Calculated properties

- hexagonal elemental ruthenium (Ru) (space group No. 194), cleavage along a (0001) plane doped with Pt at Ru sites, Pt coverage 3.95 atoms nm⁻² or 1 per 4 primitive 1×1 cells, no net cell charge, cleavage through a 2.13 Å interlayer gap: r2SCAN+rVV10 on r2SCAN geometries (remark: not checked against measurements) relaxed work of separation W$_{sep}$ (both surfaces combined) 6.03 J/m²
- cubic molybdenum (Mo) (space group No. 229), cleavage along a (100) plane doped with In at Mo sites, In coverage 2.52 atoms nm⁻² or 1 per 4 primitive 1×1 cells, no net cell charge, cleavage through a 1.58 Å interlayer gap: RPBE on rescaled r2SCAN geometries (remark: not checked against measurements; may be of another magnetic state) relaxed work of separation W$_{sep}$ (both surfaces combined) 4.79 J/m²